First-principles data

At the GGA-PBEsol level, ZrGeSiO6 [P2] shows a Zr-site bond length averaged over the 4 nearest neighbours of 1.946 Å.
According to GGA-PBEsol, ZrSi3O8 [C2] has a Zr-site bond length averaged over the 4 nearest neighbours of 1.947 Å.